According to hybrid DFT (HSE06), a Ni-for-Al substitution in pseudobrookite-type Al2TiO5 (substituted fraction x = 1/12) has a calculated widest DOS gap near the Fermi level EF of 2.647 eV, a calculated ε(lowest unoccupied) − ε(highest occupied) of 2.647 eV, a M_tot per cell of 3 Bohr magnetons and a largest on-site spin moment of 2.137 Bohr magnetons. At the hybrid DFT (HSE06) level, a neutral native In interstitial in In3GaAl4N8 (space group Pm) (32-atom supercell) shows a calculated widest DOS gap near the Fermi level EF of 1.548 eV and a calculated ε(lowest unoccupied) − ε(highest occupied) of 0.000 eV.